trigonal Co₂AlSi₂(0001) grown on hexagonal CdSe(11-20); r2SCAN+rVV10; minimum distance across the interface d_min: 2.33 Å; interface dipole barrier: 0.653 eV
Fd-3m C(111) on Pnnm RuP2(010); r2SCAN+rVV10; minimum distance across the interface d_min: 1.84 Å
monoclinic TaSe₃(001) grown on trigonal CaZn₂As₂(0001), lattice match 2; r2SCAN+rVV10; minimum distance across the interface d_min: 2.54 Å; interface dipole barrier: 0.906 eV
monoclinic HfTe₃(10-1) grown on cubic CeO₂(110); r2SCAN+rVV10; minimum distance across the interface d_min: 2.19 Å; interface dipole barrier: 1.25 eV
orthorhombic LaRh(010) grown on cubic CdS(100), lattice match 2; r2SCAN+rVV10; minimum distance across the interface d_min: 2.40 Å; interface dipole barrier: -2.69 eV
cubic Co(111) grown on cubic InSb(110); r2SCAN+rVV10; minimum distance across the interface d_min: 2.52 Å; interface dipole barrier: 0.885 eV
cubic Au(110) grown on rhombohedral RbTmS₂(10-14); r2SCAN+rVV10; minimum distance across the interface d_min: 2.43 Å; interface dipole barrier: 2.00 eV
cubic Ag(111) grown on trigonal MgI₂(0001), lattice match 2; r2SCAN+rVV10; minimum distance across the interface d_min: 3.25 Å; interface dipole barrier: 0.964 eV
cubic Ni₃Si(111) grown on rhombohedral NaBiO₃(0001); r2SCAN+rVV10; minimum distance across the interface d_min: 1.68 Å; interface dipole barrier: 1.36 eV
orthorhombic NiGe(001) grown on cubic BN(100); r2SCAN+rVV10; minimum distance across the interface d_min: 1.90 Å; interface dipole barrier: 0.392 eV
Fm-3m Cu(111) on R-3c InF3(0001); r2SCAN+rVV10; minimum distance across the interface d_min: 2.05 Å; interface dipole barrier: -1.06 eV
cubic Si(111) grown on InSe(0001) [P-6m2], lattice match 2; r2SCAN+rVV10; minimum distance across the interface d_min: 2.29 Å
tetragonal TaTe₄(110) grown on rhombohedral SrCN₂(01-12), lattice match 2; r2SCAN+rVV10; minimum distance across the interface d_min: 3.08 Å; interface dipole barrier: -0.137 eV
orthorhombic MoP₂(021) grown on cubic CdTe(110); r2SCAN+rVV10; minimum distance across the interface d_min: 2.55 Å; interface dipole barrier: 0.301 eV
orthorhombic Mo₂C(101) grown on rhombohedral Ba₂NF(0001); r2SCAN+rVV10; minimum distance across the interface d_min: 2.10 Å; interface dipole barrier: 1.61 eV
orthorhombic Fe₃C(010) grown on rhombohedral Al₂O₃(01-12); r2SCAN+rVV10; minimum distance across the interface d_min: 1.96 Å; interface dipole barrier: -0.0603 eV